Calculated properties

crystal & system & functional & remark & formation energy at the electrode's Fermi level, against fcc Al and hcp Hf [eV] \\
\hline
substitutional Al on the Hf site in the TiN(111)/m-HfO2(001)/TiN(111) metal–insulator–metal stack & 6-fold O-coordinated site in m-HfO2, 3.1 Å from the electrode's outermost plane at interface 1, 6.3×10¹³ cm⁻² & r2SCAN & one site in one model; not checked against measurements & 1.09 \\